With DFT (r2SCAN), we obtain for Pt3Rh7 (space group C2/m, no. 12) a states at the Fermi level of 1.50 per eV per atom.

With DFT (r2SCAN), we obtain for Fe6TiSi5 (space group Immm, no. 71) a reflectance (450 nm) of 51 %, a reflectance (550 nm) of 49 %, a reflectance (633 nm) of 47 % and a reflectance (650 nm) of 47 %.